First-principles data

With r2SCAN-D4/SMD//B3LYP-D4, we obtain for the conversion of NH3 and Si(OH)3(NHSiH3) to SiH3(NH2) and Si(OH)3(NH2) in an aqueous medium (undissociated solutes at 1 mol L⁻¹ in pure water, no explicit solvent molecules) (remark: checked against only a few measurements) a reaction free energy at 25 °C of 6.8 kJ/mol.
Calculations on the gas-phase reaction ScCp2(NCO) → ScCp2 + NCO with ωB97M(2)//PBE0-D3(BJ) (remark: not checked against measurements) yield a BDE at 298 K of 502.3 kJ/mol.
With HSE06 (relaxed in HSE06), we obtain for the O-site N dopant in amorphous InGaZnO (In/Ga/Zn = 1/1/4) (site: O, original first shell: 3 Zn at 1.87/1.92/1.93 Å + 1 In at 2.24 Å) (remark: a learned potential made the glass; not checked against measurements, and a related check on crystals missed; the RPA puts such levels lower in energy; one site in one model) a trap depth E_c − E_t (−1/+1) of 0.64 eV.
Calculations on the reaction Ni(tmeda)* → Ni* + tmeda* on Ni(111) (tmeda: tetramethylethylenediamine) with RPBE//rev-vdW-DF2 (remark: this method puts whole depositions too far uphill) yield an energy of reaction with all species adsorbed separately of 1.50 eV.